First-principles data

Formula & Symmetry & Case & Method & Remark & Substitution energy [eV] \\
\hline
Sn$_2$LaBa$_3$O$_9$ & P$\bar{3}$m1, #164 & aluminum substitutional on tin (Al$_{Sn}$), 1 out of 4 & r²SCAN+SOC & - & -1.10 \\
Al$_3$Ga$_5$Se$_4$S$_4$ & P3m1, #156 & tellurium substitutional on sulfur (Te$_{S}$) (site 1 of 4), 1 out of 12 & PET-OMat-S+D3(BJ) (machine-learned potential) & - & 1.28 \\
Al$_5$Ga$_2$InAs$_8$ & Cm, #8 & boron substitutional on aluminum (B$_{Al}$) (site 1 of 5), 1 out of 10 & r2SCAN & - & 2.40 \\
PbCuF$_6$ & P$\bar{1}$, #2 & gold substitutional on copper (Au$_{Cu}$), 1 out of 4 & r²SCAN+rVV10 & - & 3.25 \\
Al$_3$NiTa$_2$ & R$\bar{3}$m, #166 & silicon substitutional on aluminum (Si$_{Al}$), 1 out of 12 & PBEsol & - & -0.62 \\
TaSe2 & P-6m2 & Pd substituting for Ta (site 1 of 3), 1 in 16 & MACE-MPA-0 (machine-learned potential) & doubtful: it includes the strain energy of another functional's geometry & 2.35 \\
Al$_4$Co$_2$TaTi & Pmm2, #25 & niobium substitutional on tantalum (Nb$_{Ta}$), 1 out of 4 & HSE06 & - & -0.24 \\
OsZrAs & P31m, #157 & phosphorus substitutional on arsenic (P$_{As}$) (next to 6 Os and 3 Zr), 1 out of 9 & rSCAN & doubtful: it includes the strain energy of another functional's geometry & -0.97 \\
PdPtFe$_2$Si$_2$ & P4mm, #99 & zinc substitutional on iron (Zn$_{Fe}$), 1 out of 8 & AM05 & doubtful: it includes the strain energy of another functional's geometry & 0.86 \\
niobium diboride (NbB$_2$) & P$\bar{3}$m1, #164 & germanium substitutional on niobium (Ge$_{Nb}$), 1 out of 18 & SevenNet-l3i5 (machine-learned potential) & - & 4.42 \\
In$_3$Rh$_2$Hf$_3$ & P31m, #157 & zinc substitutional on indium (Zn$_{In}$), 1 out of 18 & PBEsol & - & 0.28 \\
Sc$_4$Sb$_2$AsTe & P2/m, #10 & bismuth substitutional on arsenic (Bi$_{As}$), 1 out of 4 & SevenNet-l3i5 (machine-learned potential) & - & 1.24 \\
aluminum diboride (AlB$_2$) & P6/mmm, #191 & iridium substitutional on aluminum (Ir$_{Al}$), 1 out of 24 & PET-OMat-S (machine-learned potential) & - & 0.44 \\
AlGa$_3$Sc$_2$N$_6$ & C2/m, #12 & carbon substitutional on nitrogen (C$_{N}$) (next to 2 Al, 1 Ga and 3 Sc), 1 out of 18 & r2SCAN & - & 4.02 \\
MgHg3SeTe3 & R3m & As substituting for Te (next to 1 Hg and 3 Mg), 1 in 12 & HSE06 & doubtful: it includes the strain energy of another functional's geometry & 1.76 \\
Sr2Pd3ZnSi4 & C222 & Ga substituting for Si (site 3 of 3), 1 in 12 & HSE06 & - & -0.09 \\